When ordered ScSb0.5As0.5 [R-3m, no. 166] is calculated with PET-OMAD-S (machine-learned potential), the incompressibility is 77 GPa.
We ran MACE-MPA-0 (machine-learned potential) on Ba4PtP (barium platinum phosphide) [P2/m, no. 10] and found that its incompressibility is 10 GPa.
We ran PBEsol on BaCoSiO6 [P312] (remark: not the ground state) and found that its incompressibility is 112 GPa.
We ran SevenNet-0 (machine-learned potential) on SrAg2P2 (strontium silver phosphide) [I4/mmm, no. 139] (remark: doubtful: the cell is unstable against strain in DFT) and found that its incompressibility is 65 GPa.
We ran HSE06+D3(BJ) on Hf3S5Se [Cm, no. 8] and found that its incompressibility is 45 GPa.
When EuAgSF [P4/nmm, no. 129] is calculated with r2SCAN, the incompressibility is 69 GPa.
When NbZrS3Te [P3m1, no. 156] is calculated with rVV10, the incompressibility is 40 GPa.
When LaIr2B2N [I4/mmm, no. 139] is calculated with PET-OMAD-S (machine-learned potential), the incompressibility is 204 GPa.
When NbCo4Al intermetallic [F-43m, no. 216] is calculated with MACE-MPA-0 (machine-learned potential), the incompressibility is 203 GPa.
We ran GFN1-xTB (tight binding) on TaW6 intermetallic [R-3m, no. 166] and found that its incompressibility is 320 GPa.
When Mn3W3Si2 [R32] is calculated with r2SCAN, the incompressibility is 286 GPa.
We ran MACE-MPA-0 (machine-learned potential) on TiIr3 intermetallic [P6_3/mmc, no. 194] and found that its incompressibility is 308 GPa.